{"formula": "AlI3(a) → AlI2(a) + I(a) on Al-terminated Al3Ta(110) predosed to a coverage of 17.9 Ta atoms/nm²", "case": "surface cell area 1.4 nm²", "xc": "rev-vdW-DF2", "remark": "further bonds break past the saddle", "d(Al–I) at the transition state for the bond being cleaved [Å]": 2.77, "rigid-slab imaginary frequency at the first-order saddle point, given as a positive number [cm⁻¹]": 34, "net Bader charge of the adsorbate at the transition state [e]": -0.90, "E_ZPE(TS) − E_ZPE(IS) [eV]": -0.01}
{"formula": "the reaction Al(CH3)2I* → Al(CH3)2* + I* on Al-terminated D023-ZrAl3(110)", "xc": "rev-vdW-DF2", "d(Al–I) at the transition state for the bond being cleaved [Å]": 3.36, "rigid-slab imaginary frequency at the first-order saddle point, given as a positive number [cm⁻¹]": 22, "net Bader charge of the adsorbate at the transition state [e]": -1.12, "E_ZPE(TS) − E_ZPE(IS) [eV]": -0.01}
{"formula": "the reaction Al(CH3CH(CH2)CH3)3I* → Al(CH3CH(CH2)CH3)3* + I* on Al/Cu-terminated η2-CuAl(001) (axes b < c < a)", "xc": "rev-vdW-DF2", "d(Al–I) at the transition state for the bond being cleaved [Å]": 4.09, "rigid-slab imaginary frequency at the first-order saddle point, given as a positive number [cm⁻¹]": 21, "net Bader charge of the adsorbate at the transition state [e]": -0.84, "E_ZPE(TS) − E_ZPE(IS) [eV]": -0.02}
{"formula": "splitting of surface-bound AlI3 into surface-bound AlI2 and I on the Al/Rh-terminated (110) face of RhAl already carrying 15.8 adsorbed rhodium atoms per square nanometer", "case": "surface cell area 1.01 nm²", "xc": "rev-vdW-DF2", "remark": "the surface itself rearranges", "d(Al–I) at the transition state for the bond being cleaved [Å]": 4.05, "rigid-slab imaginary frequency at the first-order saddle point, given as a positive number [cm⁻¹]": 37, "net Bader charge of the adsorbate at the transition state [e]": 1.12, "E_ZPE(TS) − E_ZPE(IS) [eV]": -0.01}